Computed values

According to HSE06, LiGaSiO₄ (110) (Pna2₁, orthorhombic) (terminated by Li over O and LiO, from the bulk band edges) has an electron affinity χ of 2.46 eV. According to HSE06, La₂NbO₅ (321) (I4/m, tetragonal) (terminated by O over O and LaNbO, from the bulk band edges) has an electron affinity χ of 3.68 eV. According to HSE06, thortveitite-type indium disilicate (001) (terminated by half a plane of In over 2 O, from the bulk band edges) has an electron affinity χ of 4.21 eV. At the r²SCAN level, ZnBe₂Se₃ (33-1) (Cc, monoclinic) (terminated by Se over ZnBe₂Se₂, from the bulk band edges) shows an electron affinity χ of 2.98 eV. According to HSE06, Bi₂InCrO₆ (10-1) (P2₁/c, monoclinic) (terminated by O over O, from the bulk band edges) has an electron affinity χ of 2.73 eV. At the r2SCAN+rVV10 level, Nb₃Se₅Cl₇ (100) (P2₁/m, monoclinic) (terminated by 2 Cl over Se, Nb and Se₂Cl, from the bulk band edges) shows an electron affinity χ of 4.79 eV. At the r²SCAN level, the (201) surface of Ca2SiB2O7 (P-421m) (ending in 2 O over O, from the bulk band edges) shows an electron affinity χ of 0.31 eV. According to r2SCAN+rVV10, silicon diselenide (100) (P2₁/c, monoclinic) (terminated by Se over Se and Si, from the bulk band edges) has an electron affinity χ of 3.56 eV. At the HSE06 level, SrCa₃Sn₂ (010) (Pmc2₁, orthorhombic) (terminated by Sr over Sn, from the bulk band edges) shows an electron affinity χ of 1.92 eV. At the r²SCAN level, magnesium pyroborate (10-1) (P-1, triclinic) (terminated by O over Mg, from the bulk band edges) shows an electron affinity χ of 0.56 eV. According to r2SCAN+rVV10, C₈H₁₂Li₂N₂O₁₃ (100) (P2₁/m, monoclinic) (terminated by 2 H over H₂O₄, from the bulk band edges) has an electron affinity χ of 4.51 eV. At the HSE06 level, the (101) surface of Ba2AgTeO6 (I4/m) (ending in Ag over O, from the bulk band edges) shows an electron affinity χ of 3.42 eV. According to HSE06, CdZn₃Se₄ (001) (P-4m2, tetragonal) (terminated by half a plane of Zn over Se and Cd, from the bulk band edges) has an electron affinity χ of 3.76 eV. At the HSE06 level, β-Gd₂B₄O₉ (100) (terminated by half a plane of B over O, from the bulk band edges) shows an electron affinity χ of 0.07 eV. According to r2SCAN+rVV10, the (010) surface of ZnSnSbP (Cc) (ending in Zn over P, from the bulk band edges) has an electron affinity χ of 4.30 eV. According to r2SCAN+U, lithium iron silicate (120) (Pmn2₁, orthorhombic) (terminated by Li over FeO, half a plane of O and LiO, from the bulk band edges) has an electron affinity χ of 1.29 eV. At the r²SCAN level, AgVOF₄ (001) (P2₁/c, monoclinic) (terminated by F over F, from the bulk band edges) shows an electron affinity χ of 6.44 eV. At the HSE06 level, Ba₂Cu(PO₄)₂ (001) (C2/m, monoclinic) (terminated by O over O and Ba, from the bulk band edges) shows an electron affinity χ of 2.75 eV. At the r2SCAN+rVV10 level, HgCdS₂ (010) (Pmn2₁, orthorhombic) (terminated by HgS over HgS, from the bulk band edges) shows an electron affinity χ of 5.37 eV. According to r²SCAN, lanthanum calcium borate (100) (C2, monoclinic) (terminated by B over O, from the bulk band edges) has an electron affinity χ of 1.79 eV. At the r²SCAN level, Y₃Mg₂TiS₈ (0001) (R-3m, rhombohedral) (terminated by half a plane of Ti over Mg, from the bulk band edges) shows an electron affinity χ of 3.96 eV. At the HSE06 level, the (010) surface of InVO4 (Cmcm) (ending in half a plane of In over 2 O, from the bulk band edges) shows an electron affinity χ of 5.26 eV. At the r2SCAN+rVV10 level, the (001) surface of GeAsSe (Pnna) (ending in 2 Se over 2 As, from the bulk band edges) shows an electron affinity χ of 4.02 eV. According to r2SCAN+rVV10, the (110) surface of KBiP2S7 (P21/c) (ending in S over S, from the bulk band edges) has an electron affinity χ of 3.57 eV.